DFT results

Task: estimate the a second structure type result for cubic YPtSb (yttrium platinum antimonide) (No. 216) (type: ZrBeSi).
Answer: ΔV/V for the transformation to the ZrBeSi structure type -4.5 % and DFT energy gap difference (ZrBeSi-type minus starting phase) -0.22 eV